Simulation summary

At the DFT-PBEsol level, NbN (P-6m2) (partner: Zn(0001), face: (0 0 1)) shows a work of adhesion to Zn(0001) by PBEsol of 2.23 J/m², a wetting ratio with Zn(0001) by PBEsol of 2.31 and an energy of the interface with Zn(0001) by PBEsol of 1.67 J/m². According to DFT (r2SCAN), V₂ReCo (Fm-3m) has a shear modulus of 118 GPa and a Young's modulus of 305 GPa. According to r2SCAN+rVV10, La₂SiO₅(100) deposited on GdTaO₄(010) has a work of separation of 1.43 J/m², a shortest distance across of 2.25 Å and an interface dipole of -2.30 eV. According to r2SCAN+rVV10, P4/mmm TiAl(110) on Fm-3m Li3Sb(100), fit 2 (remark: this method failed a lab check: work of separation) has a work of separation of 1.28 J/m². According to r2SCAN+rVV10, Co₃O₄(100) deposited on CoAl₂O₄(100) has a work of separation of 6.09 J/m², a shortest distance across of 1.89 Å and an interface dipole of -0.506 eV. According to DFT (r2SCAN), Ir₃W on a ZrO₂ substrate (remark: a learned potential made the glass; this method failed a lab check: effective work function on HfO₂) has an effective work function of 4.62 eV. According to r2SCAN+rVV10 with HSE06 band edges, Rh(001) on Y2SiO5(001) (X2 oxyorthosilicate structure) has an electron barrier of 3.68 eV. At the DFT (r2SCAN) level, ZrAl₃ (P6₃/mmc) shows a density of 4.16 g/cm³, an energy above competing phases of 91 meV/atom, a cohesive energy of 4.55 eV/atom and a states at Fermi level of 0.31 per eV per atom. When ZrAl3 (tetragonal, I4/mmm) is measured, the density is 4.1 g/cm³. At the r2SCAN+rVV10 level, ZrN(100) deposited on Fe(100) shows a work of separation of 2.01 J/m², a shortest distance across of 2.12 Å and a contact potential of -1.68 eV. At the r2SCAN+rVV10 with HSE06 band edges level, BiOBr on WSi2N4 shows an electron barrier from the lower sheet into the upper of -1.93 eV. At the r2SCAN+rVV10 with HSE06 band edges level, 1L-PtSSe/1L-MoTe₂ shows an electron barrier from the lower sheet into the upper of -0.123 eV. At the r2SCAN+rVV10 level, AlGaN₂(100) [wurtzite (11-20)] deposited on K₃P(10-10) shows a work of separation of 0.747 J/m², a shortest distance across of 2.44 Å and an interface dipole of 2.21 eV.